amorphous In-Ga-Zn-O (In:Ga:Zn = 1:1:2), O atom (bonded to 1 In and 2 Ga at 1.83 to 2.05 Å), defect-free, quenched sample 5
functional: LAK on r2SCAN geometries
remark: such values missed their lab check; a learned potential made the glass
quadrupole coupling C_Q of ¹⁷O: 4.72 MHz

AlN(0001), with NH2 on three in four of the top Al atoms and NH3 on the rest, reaction Ru(cymene)(chd) → Ru(cymene)* + chd (Ru(cymene)(chd) = (1,3-cyclohexadiene)(p-cymene)ruthenium), 1.00 nm² cell, gas at 10 Pa
functional: transition-state theory on optB88-vdW//r2SCAN+rVV10
remark: r2SCAN+rVV10 missed its lab check on sticking probabilities; a lower path may exist; an upper limit; from a constrained structure, not a true saddle; the polar slab has an unscreened field; with estimated vibrations
log10 of the reaction probability per collision (250 °C): -22.2

free pair of neutral cesium and hafnium atoms, lowest electronic state found, spin-unrestricted
functional: scalar-relativistic r2SCAN
expectation value of S² (0.4 Å apart): 0.76
expectation value of S² (0.45 Å apart): 0.77
expectation value of S² (0.5 Å apart): 1.75
expectation value of S² (0.6 Å apart): 0.75
expectation value of S² (0.7 Å apart): 0.76
expectation value of S² (0.8 Å apart): 0.77

Ga-doped Ag Σ5 (310)[001] symmetric tilt grain boundary (fcc), one solute atom per 1.07 nm²
functional: RPBE
remark: only its sign in r2SCAN was checked against measurements
Rice-Wang change in the work of separation per solute atom (negative if embrittling) (solute left where the cleavage finds it): 0.12 eV

amorphous In-Ga-Zn oxide (In:Ga:Zn = 5:1:6), In atom (neighbours O at 2.05, 2.09 and 2.22 Å; nearest metal Zn at 3.09 Å; 2.04 Å from the defect) with the most spin in its sphere at an O vacancy (charge +1; the missing O was bonded to 1 In and 3 Zn; nearest metals In at 2.0 Å, Zn at 2.4 Å, Zn at 2.5 Å, Zn at 2.7 Å and Zn at 3.7 Å)
functional: r²SCAN
remark: a learned potential made the glass; this form is never the stable one in HSE06
net s spin on the atom (in its PAW sphere): 0.148 electrons
net p spin on the atom (in its PAW sphere): 0.110 electrons
net d spin on the atom (in its PAW sphere): -0.005 electrons

gas-phase ion-pair formation e⁻ + WF5(NHMe) → WF4(NHMe)⁺ + F⁻ + e⁻
functional: ωB97M-V//ωB97X-D3(BJ)
remark: not checked against measurements
thermochemical threshold energy at 0 K: 9.28 eV

InP(110) + 4.1 F/nm² (adsorbed on the bare surface), reaction 1/2 F2(g) → F(surface), 1.47 nm² cell
functional: rev-vdW-DF2//r2SCAN+rVV10
remark: r2SCAN+rVV10 missed its lab check on metals; a rebuilt layer, which a real surface needn't reach
mean reaction energy (from zero up to this coverage): -3.28 eV
mean reaction energy (from 2.7 per nm² up to this coverage): -3.15 eV

wurtzite AlN(0001) capacitor with short-circuited Rh(001) electrodes, 8 cation planes thick, fcc Rh strained to fit the film, abrupt single-domain model, at the interface that the polarization points toward
functional: r2SCAN+rVV10
remark: not checked against measurements
areal density of contacts from the film's Al to the electrode's Rh: 33.6 per nm²
shortest length of contacts from the film's Al to the electrode's Rh: 2.60 Å
mean length of contacts from the film's Al to the electrode's Rh: 2.80 Å

anatase polymorph of TiO2 with 1 Y and 1 V incorporated substitutionally at Ti sites for every 8 formula units, lowest arrangement found, stress-free, space group Cm
functional: r2SCAN+rVV10
remark: not checked against measurements; functionals give different space groups
largest displacement of O from its ideal site: 0.59 Å

gas-phase dissociation Htfac → CF3C(OH)CHCO + CH3, parent molecule: trifluoroacetylacetone (enol)
functional: ωB97M-V//ωB97X-D3(BJ)
remark: not checked against measurements
bond dissociation energy at 0 K: 3.88 eV

unsupported (101) nanosheet comprising 8 cationic layers of orthorhombic Pca21-ZrO2, polar axis c, at -3% biaxial strain, bare, faces named by its polarization as cut
functional: one-shot HSE06 on r2SCAN+rVV10 orbitals and geometries
remark: not checked against measurements; the film left that phase as it relaxed, and what it became depends on the search
excess energy per surface area (mean of both faces, relative to the equally strained crystal): 1.568 J/m²
energy relative to the bulk monoclinic (P21/c) phase without strain: 561.2 meV per cation

transition state of the gas-phase reaction MoOCl4 + SiH(OSiH3)3 → MoO(Si(OSiH3)3)Cl3 + HCl, singlet path; second reactant: a molecular model of a hydride; surface modeled: silica
functional: ωB97X-V
magnitude of the imaginary frequency: 877 cm-1
Mo-H distance (additional bond between the two reactants): 1.91 Å
Mo-H Mayer bond order (additional bond between the two reactants): 0.24
total Hirshfeld charge on the first reactant's atoms: -0.05 e

clean Cu(111) surface, surface Cu atom (bonded to 9 Cu, and to N of the adsorbate; 0.2 Å above the adsorbate-free surface's top heavy atom; one of 2 alike) beside the adsorbed product of the step Ti(NMe2)4 → Ti(NMe2)3* + NMe2*, coverage 1.14 per nm²
functional: RPBE ΔSCF on r2SCAN+rVV10 geometries
remark: its lab check passed, but had no case like this; the product may have lower forms
core-level Cu 2p3/2 binding energy (from the Fermi level, calibrated to one measured line): 932.47 eV
core-level Cu 2p3/2 binding-energy shift (relative to the substrate's own line): -0.34 eV

single Pb adatom on a free-standing pristine GaSe monolayer
functional: r2SCAN+rVV10
remark: this method missed its lab check; the top is a crossing of two electronic states
energy relative to the free atom (at the transition state for passing through): 0.98 eV
energy relative to bulk Pb (at the transition state for passing through): 4.08 eV

amorphous In-Ga-Zn oxide (In:Ga:Zn = 4:2:3), 24 Zn atoms, defect-free, quenched sample 3
functional: r²SCAN
remark: not checked against measurements; a learned potential made the glass
standard deviation over atoms of the initial-state Zn 1s shift: 0.30 eV
lowest initial-state Zn 1s binding-energy shift (relative to their mean): -0.47 eV
highest initial-state Zn 1s binding-energy shift (relative to their mean): 0.71 eV

pristine (010) facet of Pnma NiSi (smallest lattice constant b), O atom (in CO; bonded to C) of reacted Ni(CO)4 (split into C3NiO3 (on Ni and Si) and CO (on Ni)), coverage 0.89 per nm²
functional: r2SCAN on r2SCAN+rVV10 geometries
remark: the thin slab distorts; the surface is metastable, as it has a lower form; other products may be lower
Bader charge of O (ground state): -1.14 e
Bader charge of O (with the core hole, counting its charge): -0.72 e
adsorbate's gain of Bader electrons with the core hole (which overstates the charge transfer): 0.98